First-principles data

amorphous In-Ga mixed oxide with a molar In-to-Ga ratio of 1:1, O atom (neighbours Ga at 1.84 Å (which has 5 O), In at 2.10 Å (5 O), In at 2.14 Å (6 O)), no defects, quench #2, broadening = 1 eV, energy calibrated to expt. ZnO peak by r2SCAN with a full core hole (remark: such values missed their lab check; a learned potential made the glass) => onset of the O K-edge absorption (where the cross-section reaches 0.25 Mb) 532.15 eV, centroid of the O K-edge absorption (over 528 to 548 eV) 538.36 eV, peak energy of the O K-edge absorption (1st of 3 peaks) 534.1 eV, peak energy of the O K-edge absorption (2nd of 3 peaks) 537.8 eV, peak energy of the O K-edge absorption (3rd of 3 peaks) 544.9 eV
c-In2O3, S-for-O substitution (S_O), charge +1, spin 1/2, about C1 symmetry, nucleus: In with 5 O at 2.08 to 2.34 Å and 1 S at 2.36 Å, 2.36 Å from the atom with the most spin by HSE06 (remark: this charge is never the stable one; the isotropic part lacks core polarization) => principal ¹¹⁵In hyperfine value (smallest in size) -30.0 MHz, principal ¹¹⁵In hyperfine value (middle in size) -39.6 MHz, principal ¹¹⁵In hyperfine value (largest in size) -46.0 MHz